Calculated properties

DD-RSH-CAM run on AGS (AgGaS₂) [Pna2₁], cobalt-on-gallium substitution finished: (0/1-) charge transition level above the VBM = 0.24 eV, (0/1-) charge transition level below the CBM = 2.71 eV